First-principles data

| formula | symmetry | system | functional | remark | result | experimental value |
|---|---|---|---|---|---|---|
| Al₆IrNi₂PtRh₂ | I4mm, #107 | - | DFT-LDA | doubtful: it includes the strain energy of another functional's geometry | energy of mixing from IrRhNiAl3 and PtRhNiAl3 in the P4mm structure 4.098 meV/atom | - |
| rock salt zirconium mononitride(001) | - | film thickness 11.4 Å | GGA-PBEsol | - | work function 2.39 eV | ZrN (Fm-3m): work function 3.9 eV |
| C15 LaRu2 | Fd-3m | Pt substituting for Ru, 1 in 16 | r²SCAN | doubtful: it includes the strain energy of another functional's geometry | substitution energy -1.95 eV | - |
| AgAu₂Pt₃(100) | C2, #5 | film thickness 9.3 Å | MACE-MPA-0 (machine-learned potential) | - | surface energy 0.99 J/m2 | - |
| LaYAl6 | P-6m2 | (11-20) surface, 6.4 Å film | GGA-PBEsol | - | surface energy 1.34 J/m2 | - |
| ordered Ge₀.₂Si₀.₈(100) | C2/m, #12 | 16.9 Å film with H-terminated surfaces | DFT-LDA | - | ionization energy 4.67 eV | - |
| tantalum(V) oxide | Cmmm, #65 | neutral vacancy on the O sublattice (site 3 of 3), supercell of 28 atoms, under tantalum-rich conditions | vdW-DF-cx | doubtful: it includes the strain energy of another functional's geometry | formation energy 2.66 eV | - |
| Rb4Pd3Ni3S8 | C2 | Ga substituting for Ni (site 3 of 3), 1 in 6 | MACE-MPA-0 (machine-learned potential) | - | substitution energy 0.32 eV | - |
| Cu₂S₂Se₂W | Fmm2, #42 | two-dimensional (2D) nanosheet, number of layers: 2 | LDA+U | doubtful | ionization energy 5.61 eV | - |
| As₂Fe₂LiZn(110) | Pmma, #51 | film thickness 3.8 Å | GGA-PBE | doubtful: it includes the strain energy of another functional's geometry | surface energy 1.10 J/m2 | - |
| bismuth oxysulphide(100) | I4/mmm, #139 | film thickness 3.8 Å | SevenNet-0 (machine-learned potential) | - | surface energy 0.26 J/m2 | - |
| yttrium orthoscandate(112̄0) | P3m1, #156 | film thickness 3.5 Å | MACE-MPA-0 (machine-learned potential) | - | surface energy 1.07 J/m2 | - |
| BaMn2P2 | I4/mmm | (101) surface, 3.6 Å film | r²SCAN | - | density of states within about 0.2 eV of the Fermi level 0.566 states/eV per atom; spin polarisation near the Fermi level 6.40 %; largest spin moment on one atom 3.016 μB | - |
| Mg2Ge2As3P | C2 | - | LAK | - | hole mass (harmonic mean over directions) 0.246 m_e | - |
| MgO₄Sn₃ | I4mm, #107 | - | r2SCAN+D3(BJ) | - | lattice constant a 5.379 Å; lattice constant c 9.291 Å | - |
| MnSb₄ | - | slab model of the (110) surface, approximately 8 Å thick, with Bi on the outermost Sb sites | GGA-PBE | - | mean distance to the nearest neighbour 2.738 Å; height between the outermost atoms 7.675 Å; distance from a replaced site to the nearest atom of the rest of the film 2.817 Å | - |
| NiPd | - | slab model of the (110) surface, ~8 Å slab cut parallel to {100} of the cubic parent structure, with Cu occupying the outermost Ni sites | GGA-PBEsol | - | net magnetic moment 0.32 μB/atom | - |
| Ga₃Ti(111) | Pm3̄m, #221 | film thickness 11.4 Å | GGA-PBEsol | - | surface energy 0.57 J/m2 | - |
| AgAu | R3̄m, #166 | neutral Ag-on-Au antisite, supercell of 32 atoms, under silver-rich conditions | GGA-PBEsol | doubtful: it includes the strain energy of another functional's geometry | formation energy -0.04 eV | - |
| Al₆IrNiRh₃Ru | Fmmm, #69 | - | GGA-PBE | - | volume 13.3 Å³/atom | - |
| magnesium metagermanate ilmenite | - | - | rigid-ion Morse (force field) | - | highest zone-centre vibration of the computed cell 864.4 cm⁻¹ | - |
| ordered In₀.₅Ga₀.₅Se | Cm, #8 | two-dimensional (2D) nanosheet, 1L | GLLB-SC | - | mean electron effective mass 0.19 m_e | - |
| As₂GaIn₂P(010) | Imm2, #44 | film thickness 8.3 Å | GGA-PBEsol | - | mean distance to the nearest neighbour 2.503 Å; distance between the film's outermost nuclei 6.934 Å; shortest distance between two atoms 2.405 Å | - |
| ordered Si₀.₅Ge₀.₁₂₅Sn₀.₃₇₅ | P2, #3 | substitutional As on the Sn site (next to 2 Si and 2 Sn), site fraction 1/12 | GGA-PBE | - | substitution energy -0.04 eV | - |